{"formula": "TaWSi4", "sg": "Cmmm", "case": "(010) surface, 8.0 Å film", "xc": "PBE", "remark": "doubtful: it includes the strain energy of another functional's geometry", "surface energy γ [J/m^2]": 2.22}
{"formula": "InPtLaSi2", "sg": "Pmm2", "case": "Ge substitutional on Si (Ge_Si) (site 3 of 4), doped with 25% germanium", "xc": "PBEsol", "near-Fermi-level density of states (DOS, window half-width ≈ 0.4 eV) [states/eV per atom]": 0.367}
{"formula": "Sb4Se3Te3", "sg": "C2/m", "xc": "LDA", "remark": "doubtful: it includes the strain energy of another functional's geometry", "enthalpy of formation [eV per atom]": -0.18}
{"formula": "SiGe", "sg": "Amm2", "case": "Al substitutional on Si (Al_Si) (next to 4 Ge), -1.2% (100) biaxial strain ({110} of the parent cubic lattice), 6.25% Al-doped", "xc": "PBE", "computed largest gap near EF [eV]": 0.273, "computed energy gap between occupied and unoccupied states [eV]": 0.000, "experiment": "Si0.5Ge0.5 (alloy, amorphous): optical gap 1.43 eV (film, hydrogenated a-Si,Ge:H, about 50 at.% Ge, magnetron sputtered, Tauc plot)"}
{"formula": "Bi2Te3", "sg": "R-3m", "case": "2D form, 3 ML", "xc": "LDA", "CBM depth below vacuum [eV]": 4.72, "experiment": "Bi2Te3 (R-3m): electron affinity 5.2 eV"}
{"formula": "PtSn3S8", "sg": "R-3m", "xc": "PBEsol", "average volume per atom [Å³ per atom]": 22.5}
{"formula": "TaWMo2S8", "sg": "Pmm2", "case": "neutral Ta-on-Mo antisite (site 1 of 2), 24-atom cell", "xc": "rVV10", "near-Fermi-level density of states (DOS, window half-width ≈ 0.4 eV) [states/eV per atom]": 0.319}
{"formula": "OsMnVZr", "sg": "F-43m", "xc": "PBE", "average vF [10⁵ m/s]": 3.727}
{"formula": "BaNbMnAs2", "sg": "I-4m2", "case": "(100) surface, 8.0 Å film", "xc": "PET-OMat-S (machine-learned potential)", "surface energy γ [J/m^2]": 1.02}
{"formula": "MoWSe4", "sg": "C2/m", "case": "2D form, 2 ML", "xc": "PET-OMat-S+D3(BJ) (machine-learned potential)", "cleavage energy Ecl [J/m^2]": 0.57}
{"formula": "SnInAg(010) surface", "sg": "Amm2", "case": "8.7 Å thick film", "xc": "PBEsol", "surface energy γ [J/m^2]": 0.62}
{"formula": "NiAl2", "sg": "P-3m1", "xc": "MACE-MPA-0 (machine-learned potential)", "enthalpy of formation [eV per atom]": -0.31}